Relaxed structures from a DFT study of the Ga vacancy at the As core of the perfect 60° dislocation in GaAs (F-43m)

They can include metastable forms and reference structures, such as a clean host or a free molecule. Learned potentials proposed many of the starting structures, and made any amorphous part.

The defect in the dipole's cell (As288Ga287, charge -3), relaxed in r2SCAN:
575
Lattice="18.9511 -19.7375 -0.8986 22.6495 19.7375 0.508 0 0 16.0337" pbc="T T T"
As 24.826 -0.432 -0.223
As 23.022 -3.713 0.016
Ga 18.335 -2.874 0
Ga 25.325 -2.87 0.018
Ga 23.193 -6.178 0.142
As 16.1 -3.75 0.094
As 20.628 -16.866 0.205
Ga 23.016 -16.042 0.2
As 23.206 -13.571 0.23
Ga 25.592 -12.796 0.245
As 25.625 -10.289 0.229
Ga 20.945 -9.46 0.22
As 20.884 -6.998 0.163
As 27.963 -6.914 0.208
Ga 16.275 -6.185 0.222
As 30.338 -3.429 0.191
Ga 16.123 -16.037 0.264
As 16.283 -13.583 0.323
Ga 18.593 -12.745 0.261
As 18.635 -10.289 0.264
Ga 27.973 -9.441 0.271
Ga 30.303 -5.991 0.273
Ga 14.079 -9.476 0.382
As 14.02 -7.058 0.386
Ga 11.65 -2.996 0.396
As 11.14 -0.638 0.361
As 11.793 -10.285 0.508
Ga 32.871 -2.738 0.493
Ga 9.48 -6.358 0.618
As 7.166 -7.047 0.722
As 9.478 -3.984 0.742
As 40.416 -0.439 0.66
As 33.498 -0.315 0.736
Ga 35.908 0.448 0.693
As 36.459 2.87 0.835
Ga 5.153 -2.864 0.871
Ga 1.19 0.438 1.042
Ga 8.039 0.397 1.043
Ga 32.14 3.976 1.006
Ga 34.451 7.049 0.958
As 5.658 -0.464 1.059
As 8.821 2.69 1.094
As 29.905 3.116 1.143
As 32.136 6.364 1.058
As 11.335 5.869 1.243
Ga 27.561 7.08 1.24
Ga 29.817 10.287 1.162
Ga 13.557 6.908 1.321
As 13.669 9.45 1.274
As 27.525 9.498 1.255
Ga 15.993 10.275 1.348
Ga 22.966 10.278 1.35
Ga 25.325 13.586 1.338
Ga 25.445 3.745 1.414
As 18.4 6.144 1.409
As 25.315 6.19 1.353
Ga 20.696 6.975 1.404
As 20.665 9.44 1.375
As 23.023 12.734 1.378
As 16.067 12.767 1.353
Ga 18.421 13.559 1.395
As 25.489 16.031 1.416
As 16.251 2.836 1.474
As 23.215 2.861 1.508
Ga 18.535 3.672 1.498
As 18.618 16.024 1.457
Ga 20.991 16.864 1.463
As 14.422 -0.533 1.563
Ga 16.646 0.397 1.671
Ga 23.617 0.421 1.737
As 21.366 -0.443 1.757
As 28.274 -0.353 1.775
As 19.523 -3.719 2.027
Ga 21.796 -2.883 1.99
As 26.607 -3.654 2.068
Ga 14.928 -2.893 2.075
Ga 28.951 -2.768 2.124
Ga 30.267 0.908 2.067
Ga 19.533 -16.028 2.219
Ga 22.06 -12.748 2.234
As 22.108 -10.277 2.226
Ga 24.446 -9.467 2.22
As 17.428 -7.014 2.225
As 24.399 -6.984 2.162
Ga 19.708 -6.171 2.158
Ga 26.725 -6.137 2.188
As 17.193 -16.886 2.257
As 19.72 -13.569 2.259
Ga 15.191 -12.728 2.342
As 29.122 -10.311 2.298
Ga 17.496 -9.459 2.272
As 31.478 -6.881 2.308
As 15.209 -10.295 2.371
Ga 12.877 -6.251 2.405
As 12.752 -3.847 2.384
Ga 10.645 -9.513 2.536
Ga 33.851 -6.121 2.452
As 34.012 -3.633 2.505
As 10.619 -7.119 2.594
Ga 36.446 -2.862 2.568
As 36.963 -0.431 2.685
Ga 39.346 0.419 2.675
Ga 6.08 -6.196 2.75
As 6.168 -3.771 2.845
Ga 8.473 -3.063 2.784
Ga 32.569 0.735 2.784
Ga 35.464 3.792 2.86
As 35.546 6.214 2.941
As 9.068 -0.704 3.038
As 2.253 -0.421 3.044
As 33.172 3.09 2.979
Ga 7.657 3.562 3.042
Ga 4.636 0.436 3.07
As 5.176 2.854 3.108
As 7.797 6.08 3.144
Ga 10.208 6.876 3.138
Ga 30.999 7.122 3.086
As 30.969 9.522 3.143
As 12.708 2.719 3.165
Ga 28.761 3.909 3.165
As 28.721 6.316 3.226
Ga 12.488 10.315 3.248
As 14.873 6.091 3.333
As 24.114 9.458 3.346
Ga 26.394 10.311 3.276
As 26.43 12.745 3.324
As 26.601 2.917 3.423
As 21.883 6.159 3.412
Ga 17.175 6.947 3.394
Ga 24.157 7.008 3.361
As 17.177 9.436 3.357
Ga 19.498 10.258 3.379
As 19.569 12.727 3.396
Ga 21.895 13.562 3.393
Ga 24.426 16.888 3.438
Ga 13.194 0.35 3.474
As 19.773 2.855 3.527
Ga 14.96 3.571 3.471
Ga 22.037 3.701 3.497
As 22.09 16.02 3.458
As 17.9 -0.449 3.724
Ga 20.153 0.408 3.72
Ga 27.042 0.5 3.727
As 24.825 -0.432 3.785
As 23.021 -3.713 4.024
Ga 18.335 -2.875 4.01
Ga 25.323 -2.87 4.027
Ga 23.192 -6.178 4.15
As 16.1 -3.752 4.094
As 20.63 -16.866 4.219
Ga 23.018 -16.038 4.208
As 23.207 -13.569 4.238
Ga 25.593 -12.797 4.229
As 25.623 -10.291 4.235
Ga 20.944 -9.459 4.227
As 20.884 -6.997 4.17
As 27.963 -6.916 4.219
Ga 16.274 -6.185 4.228
As 30.338 -3.431 4.2
Ga 16.122 -16.036 4.275
As 16.283 -13.582 4.332
Ga 18.593 -12.745 4.27
As 18.635 -10.288 4.271
Ga 27.969 -9.443 4.275
Ga 30.303 -5.993 4.281
Ga 14.078 -9.474 4.389
As 14.018 -7.056 4.391
Ga 11.652 -2.995 4.407
As 11.161 -0.63 4.357
As 11.792 -10.285 4.516
Ga 32.871 -2.737 4.502
Ga 9.481 -6.353 4.624
As 7.167 -7.044 4.73
As 9.477 -3.976 4.744
As 40.415 -0.44 4.672
As 33.498 -0.314 4.744
Ga 35.908 0.446 4.701
As 36.458 2.869 4.845
Ga 5.179 -2.846 4.874
Ga 8.184 0.348 5.035
Ga 32.138 3.975 5.015
Ga 34.45 7.049 4.966
As 5.728 -0.441 5.062
Ga 1.189 0.437 5.055
As 8.853 2.751 5.095
As 32.136 6.363 5.066
As 29.904 3.115 5.151
Ga 11.48 3.405 5.173
As 11.328 5.983 5.225
Ga 27.562 7.081 5.248
Ga 29.818 10.289 5.17
Ga 13.655 6.892 5.309
As 13.659 9.433 5.276
As 27.526 9.499 5.264
Ga 25.333 13.593 5.345
Ga 25.446 3.746 5.421
As 18.407 6.147 5.412
As 25.316 6.191 5.361
Ga 20.704 6.979 5.411
As 20.669 9.443 5.383
Ga 15.994 10.26 5.351
Ga 22.97 10.282 5.358
As 23.029 12.738 5.386
As 16.062 12.756 5.361
Ga 18.418 13.553 5.403
As 25.508 16.041 5.423
As 16.297 2.827 5.496
As 23.217 2.861 5.516
Ga 18.574 3.678 5.519
As 18.615 16.019 5.466
Ga 20.989 16.861 5.473
As 14.467 -0.555 5.579
Ga 16.688 0.384 5.694
Ga 23.62 0.422 5.746
As 21.37 -0.445 5.765
As 28.274 -0.356 5.782
As 19.525 -3.721 6.035
Ga 21.799 -2.885 5.998
As 26.607 -3.656 6.076
Ga 14.945 -2.923 6.092
Ga 28.95 -2.771 6.132
Ga 30.266 0.907 6.073
Ga 19.533 -16.028 6.229
Ga 22.062 -12.745 6.242
As 22.106 -10.276 6.234
Ga 24.444 -9.47 6.228
As 17.428 -7.014 6.232
As 24.399 -6.987 6.17
Ga 19.708 -6.173 6.166
Ga 26.724 -6.139 6.198
As 17.193 -16.886 6.266
As 19.721 -13.568 6.267
Ga 15.189 -12.727 6.349
As 29.127 -10.334 6.299
Ga 17.495 -9.458 6.28
As 31.477 -6.894 6.315
As 15.208 -10.294 6.378
Ga 12.877 -6.255 6.413
As 12.756 -3.848 6.394
Ga 10.646 -9.512 6.544
Ga 33.85 -6.128 6.46
As 34.009 -3.638 6.513
As 10.619 -7.117 6.601
Ga 36.444 -2.865 6.577
As 36.96 -0.433 6.695
Ga 39.344 0.418 6.685
Ga 6.08 -6.197 6.758
Ga 8.473 -3.08 6.791
Ga 32.568 0.734 6.792
As 6.166 -3.769 6.856
Ga 35.461 3.793 6.867
As 35.545 6.214 6.948
As 2.274 -0.418 7.046
As 33.17 3.09 6.987
As 9.068 -0.718 7.08
Ga 4.667 0.434 7.065
As 5.218 2.858 7.101
Ga 7.698 3.596 7.106
Ga 31 7.123 7.094
Ga 28.762 3.91 7.173
As 7.782 6.096 7.158
As 28.721 6.317 7.234
Ga 10.174 6.854 7.217
As 30.97 9.522 7.151
As 12.688 2.702 7.324
Ga 12.493 10.3 7.26
Ga 26.395 10.312 7.285
As 26.43 12.746 7.333
As 26.602 2.917 7.431
Ga 15.006 3.615 7.443
As 14.883 6.109 7.359
As 21.886 6.16 7.421
Ga 17.202 6.951 7.404
Ga 24.16 7.01 7.37
As 17.178 9.436 7.367
As 24.115 9.459 7.354
Ga 19.502 10.257 7.387
As 19.57 12.726 7.404
Ga 21.898 13.563 7.4
Ga 24.436 16.89 7.442
Ga 13.172 0.247 7.453
As 19.788 2.853 7.546
Ga 22.05 3.703 7.511
As 22.097 16.021 7.465
As 17.916 -0.454 7.744
Ga 20.169 0.405 7.733
Ga 27.044 0.501 7.734
As 24.827 -0.432 7.793
As 23.023 -3.715 8.032
Ga 18.345 -2.883 8.022
Ga 25.325 -2.869 8.035
As 16.109 -3.759 8.112
As 20.649 -16.865 8.219
Ga 23.045 -16.039 8.213
As 23.207 -13.569 8.247
As 25.622 -10.29 8.246
Ga 20.943 -9.459 8.236
As 20.884 -6.997 8.178
As 27.964 -6.929 8.224
Ga 16.278 -6.193 8.24
Ga 23.193 -6.18 8.158
As 30.336 -3.437 8.207
Ga 16.116 -16.035 8.279
As 16.282 -13.582 8.338
Ga 25.587 -12.791 8.265
Ga 18.592 -12.743 8.277
As 18.634 -10.287 8.279
Ga 27.973 -9.461 8.289
Ga 30.303 -6.001 8.289
Ga 14.078 -9.475 8.398
As 14.019 -7.056 8.4
Ga 11.654 -3.017 8.423
As 11.151 -0.646 8.396
As 11.792 -10.284 8.524
Ga 32.868 -2.743 8.51
Ga 9.481 -6.358 8.634
As 7.167 -7.044 8.739
As 40.424 -0.44 8.675
Ga 35.903 0.446 8.709
As 9.474 -3.98 8.757
As 33.494 -0.318 8.752
Ga 5.179 -2.849 8.887
As 36.453 2.869 8.851
Ga 32.139 3.976 9.023
Ga 34.45 7.049 8.974
As 5.718 -0.439 9.079
Ga 8.164 0.332 9.074
Ga 1.202 0.439 9.056
As 32.136 6.364 9.075
As 8.838 2.743 9.151
As 29.904 3.116 9.159
Ga 29.818 10.289 9.178
Ga 11.398 3.427 9.307
As 11.326 5.987 9.273
Ga 13.662 6.897 9.347
Ga 27.564 7.081 9.257
As 13.659 9.432 9.293
As 27.526 9.5 9.273
Ga 25.452 3.746 9.432
As 18.408 6.146 9.427
As 25.318 6.191 9.37
Ga 20.708 6.977 9.421
As 20.668 9.442 9.392
Ga 15.998 10.258 9.365
Ga 22.97 10.281 9.367
As 23.028 12.738 9.395
As 16.061 12.754 9.37
Ga 18.419 13.551 9.412
Ga 25.333 13.592 9.354
As 25.507 16.041 9.432
As 16.268 2.827 9.498
As 23.224 2.86 9.528
Ga 18.562 3.677 9.519
As 18.617 16.018 9.473
Ga 20.993 16.861 9.479
As 14.456 -0.545 9.586
Ga 16.685 0.38 9.698
As 21.376 -0.446 9.778
As 28.275 -0.355 9.79
Ga 23.626 0.421 9.756
As 19.53 -3.723 10.047
Ga 21.804 -2.887 10.008
As 26.608 -3.656 10.081
Ga 14.941 -2.924 10.098
Ga 28.951 -2.77 10.14
Ga 30.266 0.908 10.082
Ga 19.53 -16.027 10.225
As 22.106 -10.275 10.241
Ga 24.444 -9.468 10.243
As 17.431 -7.018 10.244
As 24.399 -6.986 10.178
Ga 19.711 -6.176 10.176
Ga 26.725 -6.139 10.203
As 17.191 -16.886 10.266
As 19.72 -13.568 10.272
Ga 22.06 -12.744 10.254
As 29.126 -10.334 10.317
Ga 17.497 -9.462 10.29
As 31.477 -6.893 10.325
Ga 15.19 -12.729 10.357
As 15.209 -10.296 10.386
Ga 12.879 -6.259 10.424
As 12.755 -3.851 10.411
Ga 33.85 -6.129 10.47
As 34.009 -3.639 10.52
Ga 10.646 -9.513 10.552
As 10.62 -7.118 10.611
Ga 36.444 -2.865 10.583
As 36.961 -0.434 10.699
Ga 39.345 0.418 10.685
Ga 6.078 -6.199 10.768
Ga 8.468 -3.084 10.808
Ga 32.567 0.735 10.8
As 6.162 -3.773 10.868
Ga 35.461 3.793 10.876
As 33.17 3.091 10.995
As 35.545 6.214 10.956
As 9.048 -0.722 11.114
As 2.27 -0.419 11.055
Ga 4.661 0.435 11.087
As 5.212 2.859 11.119
Ga 31 7.123 11.103
Ga 7.691 3.595 11.18
Ga 28.764 3.91 11.183
As 7.78 6.096 11.183
As 28.722 6.316 11.243
As 30.97 9.522 11.16
Ga 10.172 6.855 11.282
Ga 12.492 10.302 11.282
Ga 26.394 10.31 11.293
As 26.429 12.744 11.342
As 12.679 2.702 11.375
As 26.604 2.917 11.442
As 14.88 6.11 11.385
As 21.885 6.159 11.431
Ga 17.2 6.951 11.421
Ga 24.159 7.008 11.378
As 17.177 9.436 11.381
As 24.114 9.458 11.363
Ga 19.501 10.257 11.397
As 19.569 12.726 11.414
Ga 21.897 13.563 11.409
Ga 13.174 0.243 11.482
As 19.779 2.854 11.547
Ga 14.999 3.615 11.466
Ga 22.044 3.702 11.514
As 22.095 16.02 11.473
Ga 24.433 16.89 11.452
Ga 20.163 0.406 11.738
Ga 27.046 0.5 11.744
As 17.909 -0.451 11.752
As 24.829 -0.433 11.803
As 23.024 -3.714 12.042
Ga 18.342 -2.881 12.028
Ga 25.326 -2.871 12.043
As 16.107 -3.755 12.119
As 20.623 -16.866 12.219
Ga 23.005 -16.035 12.214
Ga 20.945 -9.461 12.246
As 20.885 -6.999 12.189
As 27.963 -6.915 12.229
Ga 16.278 -6.191 12.247
Ga 23.194 -6.18 12.168
As 30.338 -3.431 12.214
Ga 16.122 -16.037 12.287
As 16.283 -13.583 12.346
As 23.205 -13.567 12.255
Ga 25.591 -12.793 12.299
Ga 18.593 -12.746 12.285
As 18.635 -10.29 12.289
As 25.622 -10.288 12.255
Ga 27.969 -9.442 12.302
Ga 30.304 -5.993 12.298
Ga 14.08 -9.479 12.406
As 14.022 -7.061 12.409
Ga 11.648 -3.016 12.44
As 11.144 -0.646 12.411
As 11.793 -10.285 12.533
Ga 32.872 -2.737 12.518
Ga 9.48 -6.361 12.644
As 7.166 -7.047 12.747
As 40.413 -0.44 12.681
Ga 35.909 0.446 12.715
As 9.471 -3.984 12.771
As 33.499 -0.314 12.759
Ga 5.174 -2.848 12.9
As 36.458 2.869 12.859
Ga 32.14 3.975 13.032
Ga 34.451 7.048 12.983
As 5.715 -0.441 13.093
Ga 1.187 0.437 13.06
Ga 8.162 0.351 13.11
As 32.136 6.363 13.083
As 8.839 2.746 13.197
As 29.905 3.115 13.17
Ga 29.817 10.287 13.187
As 11.323 5.981 13.314
Ga 27.562 7.079 13.265
As 13.658 9.436 13.307
As 27.525 9.498 13.281
Ga 25.446 3.745 13.439
As 18.404 6.148 13.441
As 25.316 6.19 13.378
Ga 13.648 6.896 13.381
Ga 20.702 6.977 13.43
As 20.668 9.442 13.401
Ga 15.994 10.261 13.379
Ga 22.969 10.281 13.375
As 23.027 12.737 13.403
As 16.061 12.757 13.379
Ga 18.418 13.553 13.421
Ga 25.331 13.592 13.363
As 25.504 16.04 13.441
As 16.266 2.836 13.514
As 23.217 2.86 13.534
Ga 11.487 3.398 13.459
Ga 18.554 3.677 13.524
As 18.615 16.019 13.481
Ga 20.989 16.861 13.486
As 14.443 -0.538 13.613
Ga 16.669 0.391 13.7
As 21.37 -0.444 13.785
As 28.276 -0.355 13.8
Ga 23.621 0.421 13.763
Ga 21.8 -2.885 14.015
As 19.526 -3.721 14.055
As 26.608 -3.654 14.091
Ga 14.935 -2.913 14.104
Ga 28.952 -2.769 14.148
Ga 30.269 0.907 14.092
Ga 19.533 -16.028 14.24
As 24.4 -6.984 14.187
Ga 19.709 -6.174 14.184
Ga 26.725 -6.137 14.213
As 17.193 -16.886 14.278
As 19.719 -13.57 14.282
Ga 22.06 -12.748 14.263
As 22.108 -10.278 14.252
As 29.121 -10.311 14.314
Ga 17.497 -9.46 14.298
Ga 24.446 -9.467 14.252
As 17.429 -7.015 14.252
As 31.478 -6.881 14.332
Ga 15.191 -12.729 14.366
As 15.209 -10.296 14.396
Ga 12.88 -6.263 14.43
As 12.759 -3.858 14.417
Ga 33.851 -6.121 14.478
As 34.012 -3.633 14.529
Ga 10.646 -9.514 14.561
As 10.62 -7.12 14.62
Ga 36.446 -2.862 14.592
As 36.962 -0.431 14.709
Ga 39.346 0.419 14.698
Ga 6.075 -6.203 14.776
Ga 8.46 -3.083 14.82
Ga 32.571 0.735 14.809
As 6.156 -3.78 14.877
Ga 35.465 3.793 14.884
As 33.173 3.09 15.004
As 35.546 6.214 14.965
As 9.018 -0.729 15.143
As 2.249 -0.421 15.059
Ga 4.629 0.436 15.085
As 5.153 2.856 15.106
Ga 31 7.122 15.111
Ga 7.616 3.561 15.215
Ga 28.761 3.909 15.191
As 7.794 6.081 15.19
As 30.969 9.521 15.168
As 28.721 6.316 15.252
Ga 12.487 10.315 15.292
Ga 26.392 10.308 15.302
Ga 13.125 0.383 15.447
As 26.601 2.917 15.449
Ga 14.894 3.576 15.446
As 14.869 6.1 15.403
As 21.882 6.159 15.439
Ga 10.206 6.879 15.352
Ga 17.175 6.947 15.428
Ga 24.156 7.007 15.386
As 17.177 9.437 15.39
As 24.112 9.456 15.372
Ga 19.497 10.257 15.405
As 19.568 12.727 15.422
As 26.425 12.741 15.35
Ga 21.895 13.562 15.417
Ga 22.037 3.701 15.522
As 22.089 16.019 15.481
Ga 24.425 16.888 15.459
As 12.586 2.781 15.626
As 19.772 2.855 15.556
Ga 20.152 0.409 15.745
As 17.898 -0.447 15.757
Ga 27.043 0.501 15.752
